Simulation summary

Formula  Space group  Case  Theory  Result
Al4P3As  Amm2  -1% biaxial strain in the (001) plane  GFN1-xTB (tight binding)  volume 21.2 Å³/atom
Hf2ZrTiN4  P2/m  -2% biaxial strain in the (001) plane  PBEsol  volume 10.8 Å³/atom
PtNi5Al2  R-3m, No. 166  external pressure of 2 GPa  WC  density of states within about 0.2 eV of the Fermi level 0.769 states/eV per atom
CuAu-ordered GaP0.5As0.5  -  -  r²SCAN  bulk modulus 84 GPa